DFT results

Task: estimate the r2SCAN+rVV10 result for the WN(0001)/w-Zn0.67Mg0.33O(0001)/WN(0001) junction in short circuit with N termination of both electrodes (8-cation-plane alloy film, zigzag-chain minority-cation order, NiAs-type WN strained to match, abrupt contacts, single-domain state) (remark: not checked against measurements; an electrode reconstructed).
Answer: mid-film strain along the film normal, referenced to bulk with identical in-plane lattice constants -0.3 %